| Formula | Space group | Theory | Result |
|---|---|---|---|
| RbAg3Se2 | C2/m | r²SCAN+rVV10 | average electron effective mass 0.17 mₑ |
| Li₃AgCr₂O₈ | C2, #5 | r2SCAN | theoretical density 3.54 g/cm^3; signed distance to the hull of all other phases (positive above) 31 meV per atom; atomization energy per atom 4.53 eV per atom |
| CuGeP₂ | P4̄m2, #115 | PBEsol | electron-phonon-coupling-weighted log-average phonon energy 13.9 meV; λ⟨ω²⟩ 164 meV² |
| Ca₂BeN₂ | I4/mmm, #139 | r2SCAN | conduction-band density of states effective mass 0.36 mₑ; electron effective mass in the lightest direction 0.28 mₑ; effective electron mass m_n* in the direction of largest mass 0.43 mₑ; energy of the next band above the CBM at the same k-point, relative to the CBM 1.58 eV; m*_DOS,h 2.92 mₑ; effective hole mass m_h* along the direction of smallest mass 0.76 mₑ |
| Sr2AlNbO6 | Fm-3m | HSE06 | computed direct gap E_g^dir 4.52 eV |
| Ga2Se5 | P21 | r²SCAN+D4 | volume per atom 26.8 Å³/atom |
| HfGe₃ | Cmcm, #63 | LDA | volume per atom 17.2 Å³/atom |
| PdTl₂ | I4/mcm, #140 | r²SCAN+rVV10, for the best-conducting or the mean polarisation | lowest plasmon excitation energy (polarization-averaged or polarized along the best-conducting direction) 11.10 eV |
| Mg3ZnAl3Si2 | P-62m | r2SCAN | theoretical density 2.92 g/cm^3; signed distance to the hull of all other phases (positive above) 41 meV per atom; atomization energy per atom 3.04 eV per atom; DOS(E_F) 0.22 per eV per atom |
| IrBe₃ | C2/m, #12 | r2SCAN | volume per atom 9.5 Å³/atom |
| K₂H₄Te₂O₇ | P2₁, #4 | a learned potential, on a structure that the potential relaxed and DFT didn't | volume after relaxation with a machine-learning interatomic potential instead of DFT 14.76 Å³/atom; energy of formation ΔE_f from a machine-learned interatomic potential at the geometry optimized with that potential rather than DFT -1.330 eV per atom; energy relative to competing phases from a machine-learning potential, on a geometry optimized with the potential but not with DFT 47 meV per atom |
| Mg₃TiCO₃ | P4/mmm, #123 | HSE06 | total magnetic moment per atom 0.00 μB/atom |